According to DFT (r2SCAN), RuIrSi₂ (P4/mmm) (on the lattice of RuCoSi2) has a density of states within about 0.2 eV of the Fermi energy of 0.563 states/eV per atom and a Fermi velocity averaged over the Fermi surface of 3.963 10⁵ m/s.
At the DFT-PBEsol level, C54 titanium disilicide (+2% biaxial strain in the (001) plane) shows a density of states within about 0.2 eV of the Fermi energy of 0.361 states/eV per atom, an orientationally averaged unscreened plasma frequency of 4.999 eV, a ρ × λ (directional average) of 12.88 10⁻¹⁶ Ω m², an energy relative to the unstrained structure of 11.52 meV per atom and a mean in-plane normal stress in the tension-positive convention of 6.408 GPa. Experiment gives unstrained TiSi2 (Fddd) a plasma energy of 4.2 eV (optical).
At the DFT-PBEsol level, YHg (Pm-3m) (on the lattice of YZn) shows a density of states within about 0.2 eV of the Fermi energy of 1.106 states/eV per atom and a Fermi velocity averaged over the Fermi surface of 3.490 10⁵ m/s.
At the DFT-PBEsol level, fcc lanthanum(III) hydride shows a density of states within about 0.2 eV of the Fermi energy of 0.086 states/eV per atom, an isotropic shear modulus μ (Hill approximation) of 30.35 GPa, a Hill Young's modulus EH of 81.43 GPa, a C11 of 92.46 GPa, a C12 of 82.33 GPa and a C44 of 78.53 GPa.
At the DFT (r2SCAN) level, osmium(IV) oxide (P4₂/mnm) shows a density of states within about 0.2 eV of the Fermi energy of 0.400 states/eV per atom.
According to DFT (r2SCAN), AlB2-type zirconium boride has a density of states within about 0.2 eV of the Fermi energy of 0.100 states/eV per atom, an orientationally averaged unscreened plasma frequency of 4.510 eV, a free-carrier plasma energy in the ab plane of 4.582 eV, a Drude plasma frequency for light polarized along c of 4.363 eV, a ρ × λ (directional average) of 23.22 10⁻¹⁶ Ω m² and a ρλ perpendicular to the c-axis of 22.45 10⁻¹⁶ Ω m².
According to DFT (LDA), L12 ZrIr₃ (Pm-3m) (+3% biaxial strain in the (001) plane) has a density of states within about 0.2 eV of the Fermi energy of 0.678 states/eV per atom, a Fermi velocity averaged over the Fermi surface of 5.346 10⁵ m/s, an energy relative to the unstrained structure of 35.14 meV per atom and a mean in-plane normal stress in the tension-positive convention of 12.39 GPa.
According to DFT (r2SCAN), TaBe₂ (Fd-3m) has a density of states within about 0.2 eV of the Fermi energy of 0.522 states/eV per atom, an orientationally averaged unscreened plasma frequency of 3.472 eV and a ρ × λ (directional average) of 16.52 10⁻¹⁶ Ω m².
According to DFT (LDA), rock-salt NbC (Fm-3m) has a density of states within about 0.2 eV of the Fermi energy of 0.355 states/eV per atom, a Fermi velocity averaged over the Fermi surface of 8.268 10⁵ m/s, an isotropic shear modulus μ (Hill approximation) of 229.2 GPa, a Hill Young's modulus EH of 559.8 GPa, a C11 of 751.7 GPa and a C12 of 125.9 GPa. Measurements on NbC (Fm-3m) find a shear modulus of 182 GPa, a Young's modulus of 580 GPa, a C11 of 620 GPa (rock salt, single crystal) and a C12 of 200 GPa (rock salt, single crystal).
At the DFT-PBEsol level, MoTaW2 (P4/mmm) shows a density of states within about 0.2 eV of the Fermi energy of 0.381 states/eV per atom, a Fermi velocity averaged over the Fermi surface of 7.882 10⁵ m/s, an isotropic shear modulus μ (Hill approximation) of 127.3 GPa, a Hill Young's modulus EH of 332.6 GPa, a C11 of 450.6 GPa and a C12 of 225.1 GPa.
According to WC, KTiS₂ (P-3m1) has a density of states within about 0.2 eV of the Fermi energy of 0.664 states/eV per atom, a Fermi velocity averaged over the Fermi surface of 2.828 10⁵ m/s, an isotropic shear modulus μ (Hill approximation) of 39.27 GPa, a Hill Young's modulus EH of 98.46 GPa, a C11 of 113.2 GPa and a C12 of 37.78 GPa.
At the optB88-vdW level, Na₂Zn (I4/mcm) (on the lattice of Na2Au) shows a density of states within about 0.2 eV of the Fermi energy of 0.397 states/eV per atom.